Computed values

PBEsol run on tetragonal ordered Hg0.5Zn0.5Te (space group I-42d, No. 122), Bi_{Te} defect, site fraction 1/16 finished: energy of substitution = 1.38 eV
HSE06 run on tetragonal RaPo3 (space group P4/mbm, No. 127), Bi_{Po} defect (6-fold site), site fraction 1/24 (remark: doubtful: it includes the strain energy of another functional's geometry) finished: energy of substitution = 1.20 eV
r2SCAN run on orthorhombic Au3Cu13 (space group Amm2, No. 38), Ga_{Au} defect (next to 2 Au and 10 Cu), site fraction 1/6 finished: energy of substitution = -0.40 eV
PBEsol run on orthorhombic RbFeS2 (space group Immm, No. 71), Mg_{Fe} defect, site fraction 1/8 finished: energy of substitution = 0.08 eV
r2SCAN+SOC run on Ba2LaPd4Sn3 (space group C222), Sr substituting for Ba, 1 in 6 (remark: doubtful: it includes the strain energy of another functional's geometry) finished: energy of substitution = 0.04 eV
BEEF-vdW run on monoclinic Y6CoCu5 (space group C2/m, No. 12), Ni_{Cu} defect (site 2 of 3), site fraction 1/10 finished: energy of substitution = -0.28 eV
BEEF-vdW run on tetragonal ordered Rb0.8K0.2F (space group I4/m, No. 87), Cs_{Rb} defect, site fraction 1/12 (remark: doubtful: it includes the strain energy of another functional's geometry) finished: energy of substitution = 0.12 eV
SevenNet-l3i5 (machine-learned potential) run on RbKCa2Sb2 (space group P4mm), Sr substituting for Rb, 1 in 4 finished: energy of substitution = -0.33 eV
BEEF-vdW run on trigonal TaNb4VC3 (space group P3m1, No. 156), N_{C} defect (next to 3 Nb and 3 V), site fraction 1/12 finished: energy of substitution = -1.06 eV
vdW-DF-cx run on pyrite-type PbO2, Mn_{Pb} defect, site fraction 1/8 (remark: doubtful: it includes the strain energy of another functional's geometry) finished: energy of substitution = -1.93 eV
PET-OMat-S (machine-learned potential) run on ScIn4GaN6 (space group P3), Pb substituting for In (site 1 of 2), 1 in 12 finished: energy of substitution = 1.77 eV
PBEsol run on delta-Al3Ni2 (space group P-3m1), Mn substituting for Al (6-fold site), 1 in 18 finished: energy of substitution = 1.73 eV
r2SCAN+rVV10 run on tetragonal Cs3LaI6 (space group P42/m, No. 84), Sr_{La} defect, site fraction 1/4 finished: energy of substitution = 2.24 eV
LDA run on wurtzite ZnSe (space group P63mc, No. 186), Ge_{Zn} defect, site fraction 1/18 (remark: doubtful: it includes the strain energy of another functional's geometry) finished: energy of substitution = 1.94 eV
HSE06 run on monoclinic Cu2SO5 (space group C2/m, No. 12), N_{O} defect (site 3 of 4), site fraction 1/20 finished: energy of substitution = 4.95 eV
OFR2 run on rhombohedral In3Te4 (space group R-3m, No. 166), B_{Te} defect (3-fold site), site fraction 1/16 (remark: doubtful: it includes the strain energy of another functional's geometry) finished: energy of substitution = 3.30 eV
PBEsol run on cubic CuSbF6 (space group Fm-3m, No. 225), Sn_{Sb} defect, site fraction 1/4 finished: energy of substitution = -0.93 eV
MS-B86bl run on tetragonal Zr2MoSi2 (space group P4/mbm, No. 127), Ga_{Si} defect, site fraction 1/12 (remark: doubtful: it includes the strain energy of another functional's geometry) finished: energy of substitution = 0.59 eV
SevenNet-0 (machine-learned potential) run on Nb2GaC MAX phase (space group P63/mmc), Cl substituting for C, 1 in 8 finished: energy of substitution = 1.86 eV
LDA run on C11b Ti2Pd, In_{Ti} defect, site fraction 1/18 (remark: doubtful: it includes the strain energy of another functional's geometry) finished: energy of substitution = 0.20 eV
HSE06 run on RuRhZnSn (space group F-43m), Ga substituting for Zn, 1 in 8 finished: energy of substitution = -0.63 eV
PBEsol run on orthorhombic Cd2HgSeTe2 (space group Cmc21, No. 36), Bi_{Se} defect, site fraction 1/6 (remark: doubtful: it relaxed to a cell whose proportions differ from the given one's by over 8%) finished: energy of substitution = 1.83 eV
r2SCAN+rVV10 run on orthorhombic PbZrO3, S_{O} defect (site 5 of 5), site fraction 1/24 finished: energy of substitution = 3.03 eV
HSE06 run on tetragonal CaLa2Pd3 (space group P4/mmm, No. 123), Sr_{La} defect, site fraction 1/8 finished: energy of substitution = 0.37 eV